DFT results

| Compound | Symmetry | Case | Method | Remark | Result |
|---|---|---|---|---|---|
| CSi3 | P3m1 | +1.2% uniaxial strain parallel to [0001] | DFT (PBE) | doubtful | strain energy per atom 1.940 meV per atom |
| LuGaPAs | Pmm2 | -0.8% biaxial strain in the (010) plane | DFT (PBE) | - | theoretical lowest direct bandgap 0.722 eV |
| strontium gallium tantalate | P4/mcc | - | HSE06 hybrid DFT | doubtful: it includes the strain energy of another functional's geometry | energy difference ΔE with respect to the I4/m ordered configuration 33.16 meV per atom |
| Li2FeCoO4 (lithium iron cobalt oxide) | C2/m | - | PET-OMat-S (machine-learned potential) | without LO-TO splitting | highest optical phonon frequency at Γ 540 cm⁻¹ |